Computed values

Calculations on a free-standing (001) slab of monoclinic (P21/c) Hf0.5Zr0.5O2 with 6 cation layers (Hf and Zr in alternate planes, at +3% biaxial strain, bare) with r2SCAN+rVV10 (remark: the same calculation in HSE06 missed its lab check; the k-mesh can miss a band edge) yield a mean bulk-based ionization potential (IP) of the top and bottom surfaces of 7.47 eV.

Calculations on a free-standing (011) slab of monoclinic (P21/c) ZrO2 with 8 cation layers (at -3% biaxial strain, bare) with r2SCAN+rVV10 (remark: not checked against measurements; the k-mesh can miss a band edge) yield an ionization energy averaged over both surfaces of 7.23 eV, a χ (mean of both faces) of 2.96 eV and a calculated E_gap (counting any surface states) of 4.3 eV.

Calculations on a polar o-phase (Pca21) HfO2 (011) film with 8 layers of metal ions and vacuum on both sides (polar axis c, in-plane lattice relaxed, with areas as cut, with 1 × (OH⁻ added on the positive face and H⁺ added on the negative face) per 37 Å² cell) with HSE06 on r2SCAN+rVV10 geometries (remark: not checked against measurements; sensitive to the arrangement of H; the k-mesh can miss a band edge) yield an ionization potential E_vac − E_VBM at the positively polarized surface of 7.87 eV, an ionisation energy at the polarisation's negative face of 6.69 eV, an electron affinity χ of the positively poled surface of 2.50 eV, an electron affinity (negative polarization face) of 1.32 eV and a calculated E_gap (counting any surface states) of 5.4 eV.